We ran r2SCAN+rVV10 shifted to the HSE06 gap on monoclinic C$_{10}$H$_{12}$O$_{3}$ in P2$_{1}$ and found that its photon energy hν at the 1 per micron onset of direct absorption is 5.33 eV, its computed absorption onset relative to the band gap is 0.21 eV, its photon energy hν at the 10 per micron onset of direct absorption is 5.43 eV, its α$_{dir}$(589 nm) is 0.00 per μm and its maximum theoretical PV efficiency for a 0.5-micrometer-thick absorber (direct absorption only) is 0.0 %.
We ran r2SCAN+rVV10 shifted to the HSE06 gap on monoclinic ZrAg$_{3}$Br$_{7}$ in Cm and found that its photon energy hν at the 1 per micron onset of direct absorption is 3.19 eV, its computed absorption onset relative to the band gap is 0.23 eV, its photon energy hν at the 10 per micron onset of direct absorption is 3.61 eV, its α$_{dir}$(589 nm) is 0.00 per μm and its maximum theoretical PV efficiency for a 0.5-micrometer-thick absorber (direct absorption only) is 3.0 %.
We ran r2SCAN shifted to the HSE06 gap with spin–orbit coupling on tetragonal Pb$_{2}$Cs$_{3}$F$_{7}$ in I4/mmm and found that its photon energy hν at the 1 per micron onset of direct absorption is 3.30 eV, its computed absorption onset relative to the band gap is 0.00 eV, its photon energy hν at the 10 per micron onset of direct absorption is 4.65 eV, its α$_{dir}$(589 nm) is 0.00 per μm and its maximum theoretical PV efficiency for a 0.5-micrometer-thick absorber (direct absorption only) is 2.2 %.
When rhombohedral TaFrF$_{6}$ in R-3 is calculated with r2SCAN shifted to the HSE06 gap, the photon energy hν at the 1 per micron onset of direct absorption is 8.67 eV, the computed absorption onset relative to the band gap is 0.08 eV, the photon energy hν at the 10 per micron onset of direct absorption is 8.71 eV, the α$_{dir}$(589 nm) is 0.00 per μm and the maximum theoretical PV efficiency for a 0.5-micrometer-thick absorber (direct absorption only) is 0.0 %.
When rhombohedral Fr$_{2}$IBr in R-3m is calculated with r2SCAN shifted to the HSE06 gap with spin–orbit coupling, the photon energy hν at the 1 per micron onset of direct absorption is 4.37 eV, the computed absorption onset relative to the band gap is 0.09 eV, the photon energy hν at the 10 per micron onset of direct absorption is 5.36 eV, the α$_{dir}$(589 nm) is 0.00 per μm and the maximum theoretical PV efficiency for a 0.5-micrometer-thick absorber (direct absorption only) is 0.0 %.
We ran r2SCAN shifted to the HSE06 gap on EuGaTeO6 in P312 and found that its photon energy hν at the 1 per micron onset of direct absorption is 3.32 eV, its computed absorption onset relative to the band gap is 0.06 eV, its photon energy hν at the 10 per micron onset of direct absorption is 3.37 eV, its α$_{dir}$(589 nm) is 0.00 per μm and its maximum theoretical PV efficiency for a 0.5-micrometer-thick absorber (direct absorption only) is 2.1 %.
When rhombohedral HoKS$_{2}$ in R-3m is calculated with r2SCAN+rVV10 shifted to the HSE06 gap (remark: 4f levels left out), the photon energy hν at the 1 per micron onset of direct absorption is 4.03 eV, the computed absorption onset relative to the band gap is 0.79 eV, the photon energy hν at the 10 per micron onset of direct absorption is 4.10 eV, the α$_{dir}$(589 nm) is 0.00 per μm and the maximum theoretical PV efficiency for a 0.5-micrometer-thick absorber (direct absorption only) is 0.0 %.
When Sr5Ga6O14 in P21/c is calculated with r2SCAN shifted to the HSE06 gap, the photon energy hν at the 1 per micron onset of direct absorption is 4.83 eV, the computed absorption onset relative to the band gap is 0.07 eV, the photon energy hν at the 10 per micron onset of direct absorption is 5.66 eV, the α$_{dir}$(589 nm) is 0.00 per μm and the maximum theoretical PV efficiency for a 0.5-micrometer-thick absorber (direct absorption only) is 0.0 %.
When triclinic Pb$_{5}$Zr$_{4}$TiO$_{15}$ (PZT 80/20) in P1 is calculated with r2SCAN shifted to the HSE06 gap, the photon energy hν at the 1 per micron onset of direct absorption is 4.10 eV, the computed absorption onset relative to the band gap is 0.18 eV, the photon energy hν at the 10 per micron onset of direct absorption is 4.50 eV, the α$_{dir}$(589 nm) is 0.00 per μm and the maximum theoretical PV efficiency for a 0.5-micrometer-thick absorber (direct absorption only) is 0.0 %.
We ran r2SCAN shifted to the HSE06 gap on wurtzite-derived WZn$_{3}$N$_{4}$ and found that its photon energy hν at the 1 per micron onset of direct absorption is 4.30 eV, its computed absorption onset relative to the band gap is 0.45 eV, its photon energy hν at the 10 per micron onset of direct absorption is 4.36 eV, its α$_{dir}$(589 nm) is 0.00 per μm and its maximum theoretical PV efficiency for a 0.5-micrometer-thick absorber (direct absorption only) is 0.0 %.
When Cs3K2TlF6 in C2/m is calculated with r2SCAN shifted to the HSE06 gap with spin–orbit coupling, the photon energy hν at the 1 per micron onset of direct absorption is 5.23 eV, the computed absorption onset relative to the band gap is 0.16 eV, the photon energy hν at the 10 per micron onset of direct absorption is 5.34 eV, the α$_{dir}$(589 nm) is 0.00 per μm and the maximum theoretical PV efficiency for a 0.5-micrometer-thick absorber (direct absorption only) is 0.0 %.
We ran r2SCAN+U shifted to the HSE06 gap on trigonal MnZnPbF$_{6}$ in P-31c and found that its photon energy hν at the 1 per micron onset of direct absorption is 5.14 eV, its computed absorption onset relative to the band gap is 0.65 eV, its photon energy hν at the 10 per micron onset of direct absorption is 6.32 eV, its α$_{dir}$(589 nm) is 0.00 per μm and its maximum theoretical PV efficiency for a 0.5-micrometer-thick absorber (direct absorption only) is 0.0 %.
We ran r2SCAN+rVV10 shifted to the HSE06 gap on triclinic PdC$_{10}$N$_{2}$H$_{8}$Br$_{2}$Cl$_{2}$ in P-1 and found that its photon energy hν at the 1 per micron onset of direct absorption is 4.42 eV, its computed absorption onset relative to the band gap is 0.29 eV, its photon energy hν at the 10 per micron onset of direct absorption is 4.73 eV, its α$_{dir}$(589 nm) is 0.00 per μm and its maximum theoretical PV efficiency for a 0.5-micrometer-thick absorber (direct absorption only) is 0.0 %.
When trigonal TlSbS$_{2}$O$_{8}$ in P-3 is calculated with r2SCAN shifted to the HSE06 gap with spin–orbit coupling, the photon energy hν at the 1 per micron onset of direct absorption is 5.04 eV, the computed absorption onset relative to the band gap is 0.07 eV, the photon energy hν at the 10 per micron onset of direct absorption is 5.06 eV, the α$_{dir}$(589 nm) is 0.00 per μm and the maximum theoretical PV efficiency for a 0.5-micrometer-thick absorber (direct absorption only) is 0.0 %.
When triclinic bismuth niobate is calculated with r2SCAN shifted to the HSE06 gap, the photon energy hν at the 1 per micron onset of direct absorption is 4.03 eV, the computed absorption onset relative to the band gap is 0.18 eV, the photon energy hν at the 10 per micron onset of direct absorption is 4.40 eV, the α$_{dir}$(589 nm) is 0.00 per μm and the maximum theoretical PV efficiency for a 0.5-micrometer-thick absorber (direct absorption only) is 0.0 %.
When SrCuVO4(OH) in P212121 is calculated with r2SCAN shifted to the HSE06 gap, the photon energy hν at the 1 per micron onset of direct absorption is 4.20 eV, the computed absorption onset relative to the band gap is 0.22 eV, the photon energy hν at the 10 per micron onset of direct absorption is 4.38 eV, the α$_{dir}$(589 nm) is 0.00 per μm and the maximum theoretical PV efficiency for a 0.5-micrometer-thick absorber (direct absorption only) is 0.0 %.
We ran r2SCAN+rVV10 shifted to the HSE06 gap on monoclinic Tm$_{2}$TbCs$_{3}$Se$_{6}$ in C2/m (remark: 4f levels left out) and found that its photon energy hν at the 1 per micron onset of direct absorption is 3.37 eV, its computed absorption onset relative to the band gap is 0.80 eV, its photon energy hν at the 10 per micron onset of direct absorption is 3.46 eV, its α$_{dir}$(589 nm) is 0.00 per μm and its maximum theoretical PV efficiency for a 0.5-micrometer-thick absorber (direct absorption only) is 1.4 %.
When HfP2S6 in Fdd2 is calculated with r2SCAN+rVV10 shifted to the HSE06 gap, the photon energy hν at the 1 per micron onset of direct absorption is 3.36 eV, the computed absorption onset relative to the band gap is 0.12 eV, the photon energy hν at the 10 per micron onset of direct absorption is 3.40 eV, the α$_{dir}$(589 nm) is 0.00 per μm and the maximum theoretical PV efficiency for a 0.5-micrometer-thick absorber (direct absorption only) is 1.8 %.
We ran r2SCAN+U+rVV10 shifted to the HSE06 gap on monoclinic FeOHBr in C2/m and found that its photon energy hν at the 1 per micron onset of direct absorption is 3.99 eV, its computed absorption onset relative to the band gap is 0.12 eV, its photon energy hν at the 10 per micron onset of direct absorption is 4.82 eV, its α$_{dir}$(589 nm) is 0.00 per μm and its maximum theoretical PV efficiency for a 0.5-micrometer-thick absorber (direct absorption only) is 0.0 %.
We ran r2SCAN shifted to the HSE06 gap on rhombohedral NpLi$_{8}$S$_{6}$ in R-3 and found that its photon energy hν at the 1 per micron onset of direct absorption is 3.09 eV, its computed absorption onset relative to the band gap is 0.13 eV, its photon energy hν at the 10 per micron onset of direct absorption is 3.91 eV, its α$_{dir}$(589 nm) is 0.00 per μm and its maximum theoretical PV efficiency for a 0.5-micrometer-thick absorber (direct absorption only) is 2.5 %.
When K3NdTb2S6 in C2/m is calculated with r2SCAN+rVV10 shifted to the HSE06 gap (remark: 4f levels left out), the photon energy hν at the 1 per micron onset of direct absorption is 3.75 eV, the computed absorption onset relative to the band gap is 0.58 eV, the photon energy hν at the 10 per micron onset of direct absorption is 3.86 eV, the α$_{dir}$(589 nm) is 0.00 per μm and the maximum theoretical PV efficiency for a 0.5-micrometer-thick absorber (direct absorption only) is 0.4 %.
We ran r2SCAN shifted to the HSE06 gap on MgAl2GeN4 in I-42m and found that its photon energy hν at the 1 per micron onset of direct absorption is 4.73 eV, its computed absorption onset relative to the band gap is 0.02 eV, its photon energy hν at the 10 per micron onset of direct absorption is 5.38 eV, its α$_{dir}$(589 nm) is 0.00 per μm and its maximum theoretical PV efficiency for a 0.5-micrometer-thick absorber (direct absorption only) is 0.0 %.
We ran r2SCAN+U shifted to the HSE06 gap on RbK2CrF6 in P21/c and found that its photon energy hν at the 1 per micron onset of direct absorption is 8.45 eV, its computed absorption onset relative to the band gap is 2.43 eV, its photon energy hν at the 10 per micron onset of direct absorption is 8.73 eV, its α$_{dir}$(589 nm) is 0.00 per μm and its maximum theoretical PV efficiency for a 0.5-micrometer-thick absorber (direct absorption only) is 0.0 %.
We ran r2SCAN+rVV10 shifted to the HSE06 gap on monoclinic BeMg$_{2}$Cl$_{6}$ in C2/c and found that its photon energy hν at the 1 per micron onset of direct absorption is 6.89 eV, its computed absorption onset relative to the band gap is 0.11 eV, its photon energy hν at the 10 per micron onset of direct absorption is 7.63 eV, its α$_{dir}$(589 nm) is 0.00 per μm and its maximum theoretical PV efficiency for a 0.5-micrometer-thick absorber (direct absorption only) is 0.0 %.
We ran r2SCAN shifted to the HSE06 gap on K2Mg(SO4)2·6H2O in P21/c and found that its photon energy hν at the 1 per micron onset of direct absorption is 8.05 eV, its computed absorption onset relative to the band gap is 0.91 eV, its photon energy hν at the 10 per micron onset of direct absorption is 9.16 eV, its α$_{dir}$(589 nm) is 0.00 per μm and its maximum theoretical PV efficiency for a 0.5-micrometer-thick absorber (direct absorption only) is 0.0 %.
We ran r2SCAN+rVV10 shifted to the HSE06 gap on orthorhombic HfNaCsS$_{3}$ in Cmcm and found that its photon energy hν at the 1 per micron onset of direct absorption is 3.28 eV, its computed absorption onset relative to the band gap is 0.35 eV, its photon energy hν at the 10 per micron onset of direct absorption is 3.39 eV, its α$_{dir}$(589 nm) is 0.00 per μm and its maximum theoretical PV efficiency for a 0.5-micrometer-thick absorber (direct absorption only) is 2.8 %.
When rhombohedral Cu$_{3}$FeCmTi$_{3}$O$_{12}$ in R-3 is calculated with r2SCAN+U shifted to the HSE06 gap, the photon energy hν at the 1 per micron onset of direct absorption is 2.97 eV, the computed absorption onset relative to the band gap is 0.16 eV, the photon energy hν at the 10 per micron onset of direct absorption is 3.30 eV, the α$_{dir}$(589 nm) is 0.00 per μm and the maximum theoretical PV efficiency for a 0.5-micrometer-thick absorber (direct absorption only) is 4.9 %.
We ran r2SCAN shifted to the HSE06 gap on monoclinic ThBaK$_{2}$O$_{4}$ in P2/m and found that its photon energy hν at the 1 per micron onset of direct absorption is 4.85 eV, its computed absorption onset relative to the band gap is 0.40 eV, its photon energy hν at the 10 per micron onset of direct absorption is 5.49 eV, its α$_{dir}$(589 nm) is 0.00 per μm and its maximum theoretical PV efficiency for a 0.5-micrometer-thick absorber (direct absorption only) is 0.0 %.
We ran r2SCAN+rVV10 shifted to the HSE06 gap on monoclinic PaRb$_{2}$CsS$_{4}$ in C2/m and found that its photon energy hν at the 1 per micron onset of direct absorption is 3.07 eV, its computed absorption onset relative to the band gap is 0.19 eV, its photon energy hν at the 10 per micron onset of direct absorption is 3.33 eV, its α$_{dir}$(589 nm) is 0.00 per μm and its maximum theoretical PV efficiency for a 0.5-micrometer-thick absorber (direct absorption only) is 4.0 %.
We ran r2SCAN+U shifted to the HSE06 gap on monoclinic VGa$_{3}$Na$_{3}$O$_{8}$ in C2/m and found that its photon energy hν at the 1 per micron onset of direct absorption is 3.15 eV, its computed absorption onset relative to the band gap is 0.18 eV, its photon energy hν at the 10 per micron onset of direct absorption is 4.56 eV, its α$_{dir}$(589 nm) is 0.00 per μm and its maximum theoretical PV efficiency for a 0.5-micrometer-thick absorber (direct absorption only) is 1.0 %.
We ran r2SCAN shifted to the HSE06 gap on monoclinic CuCaAs$_{2}$O$_{7}$ in P2$_{1}$/c and found that its photon energy hν at the 1 per micron onset of direct absorption is 4.43 eV, its computed absorption onset relative to the band gap is 0.00 eV, its photon energy hν at the 10 per micron onset of direct absorption is 4.73 eV, its α$_{dir}$(589 nm) is 0.00 per μm and its maximum theoretical PV efficiency for a 0.5-micrometer-thick absorber (direct absorption only) is 0.0 %.
When triclinic C$_{30}$H$_{38}$N$_{4}$O$_{6}$S$_{2}$ in P-1 is calculated with r2SCAN+rVV10 shifted to the HSE06 gap, the photon energy hν at the 1 per micron onset of direct absorption is 4.28 eV, the computed absorption onset relative to the band gap is 0.06 eV, the photon energy hν at the 10 per micron onset of direct absorption is 4.63 eV, the α$_{dir}$(589 nm) is 0.00 per μm and the maximum theoretical PV efficiency for a 0.5-micrometer-thick absorber (direct absorption only) is 0.0 %.